First-principles data

Crystal & Space group & System & Method & Remark & Result \\
\hline
(0001) YZnGa surface & No. 194 & ZnGa-terminated, with Y beneath and, on the other side, Y-terminated, with ZnGa beneath & r2SCAN & - & mean surface energy 1.40 J/m²; mean tensile surface stress averaged over directions 0.3 N/m \\
(010) TmOsB₄ surface & No. 55 & terminated by 2 B, with Tm beneath & r2SCAN & - & work function 4.5 eV \\
stannite Cu₂BeSnS₄ & - & nitrogen atom occupying a sulfur lattice site (N_S) & r2SCAN with HSE06 band edges & - & unpaired electrons (charge 0) 1; unpaired electrons (charge -1) 0.00 \\
C & Fd-3m & As on C's site next to a vacancy of C & r2SCAN & - & transition level above valence band (+1/0) 0.23 eV; transition level above valence band (0/-1) 1.00 eV \\
(001) Ca₄YIn₅ surface & No. 123 & Ca-terminated, with In, Ca, In, Ca, In and Ca beneath & r2SCAN & - & work function 2.9 eV \\
HgGa₄As₄Se & No. 160 & selenium antisite on the arsenic site (Se_As), at (0, 0, 0.05), Wyckoff 3a & HSE06 & - & transition level above valence band (+1/0) 0.98 eV; transition level below conduction band (+1/0) 0.00 eV \\
KCuS & Pnma & interstitial H & r2SCAN+rVV10 with HSE06 band edges & - & transition level above valence band (+1/0) 0.85 eV; transition level below conduction band (+1/0) 2.09 eV; transition level above valence band (0/-1) 1.81 eV; transition level below conduction band (0/-1) 1.13 eV \\
(010) low-temperature 4H-strontium manganite surface & - & terminated by a half layer of Sr₂O₂, with 2 O beneath & r2SCAN+U & - & moment within spheres of topmost atoms (Mn) 2.43 μB \\
(101) SrAgVO₄ surface & No. 11 & O-terminated, with 3 O beneath & r2SCAN & - & tensile surface stress averaged over directions 0.3 N/m \\
(100) La₂₁Mn₈C₁₂Bi₇ surface & No. 225 & terminated by 2 C, with 4 La beneath & r2SCAN & - & work function 2.7 eV \\
BaSr₂GaO₄F & No. 140 & missing barium atom (v_Ba) & r2SCAN with HSE06 band edges & - & emission width at 300 K (electron capture at charge -1) 0.69 eV \\
(100) Cu₂CdSnSe₂S₂ surface & No. 42 & CdSnS₂-terminated, with Cu₂Se₂ beneath, from the bulk band edges & r2SCAN & - & ionization potential 5.1 eV \\
CaAcAgTe₃ & No. 11 & erbium atom occupying a calcium lattice site (Er_Ca) & r2SCAN+rVV10 with HSE06 band edges & 4f levels left out & transition level above valence band (+1/0) 1.45 eV; transition level below conduction band (+1/0) 0.03 eV \\
CaGeSiO5 & C2/c & Ca on Ge's site & r2SCAN with HSE06 band edges & - & emission width at 300 K (electron capture at charge -1) 0.75 eV \\
(010) double perovskite strontium yttrium tantalate surface & - & O-terminated, with O and SrO beneath & r2SCAN & - & surface energy 1.3 J/m2 \\
Pd3B & P6322 & (0001) surface, ending in 3 Pd over B and, on the other side, ending in B over 3 Pd & r2SCAN & - & mean surface energy 1.51 J/m²; mean tensile surface stress averaged over directions 1.3 N/m \\